| crystal | space group | case | theory | result |
|---|---|---|---|---|
| Ca$_3$Ga$_2$P$_4$ | C2/c | - | r²SCAN+SOC | volume 22.3 Å³/atom |
| KTlTeSe$_4$ | Cm | +0.8% (001) biaxial strain | DFT-PBEsol | lowest optical phonon at the zone centre (negative if imaginary) 34.32 cm⁻¹ |
| LaRhH$_6$ | R$\bar{3}$m | - | DFT-HSE06 | electron effective mass 0.50 m_e |
| TiCu2Al | Fm-3m | +3% uniaxial strain along [110], other dimensions held | DFT-r2SCAN | lowest optical phonon at the zone centre (negative if imaginary) 123.7 cm⁻¹ |